- HfZrGe2O8 in I-4, +2% biaxial strain in the (001) plane: GGA-PBEsol calculated band gap 3.58 eV
- purple plague (AuAl2), under 20 GPa: r²SCAN calculated band gap 0.00 eV [experimental value: AuAl2 (Fm-3m) at ambient pressure: band gap 0 eV (a metal, no gap)]
- NiAs-type CrTe, shear strain of +3.6% between the [1-100] and [0001] directions: GGA-PBE calculated band gap 0.00 eV [experimental value: unstrained CrTe (B8_1 (NiAs type), P63/mmc): band gap 0 eV (metallic, no gap)]
- LiAgCl2 in R-3m, -3% [0001] uniaxial strain, lateral dimensions fixed: GGA-PBE calculated band gap 2.52 eV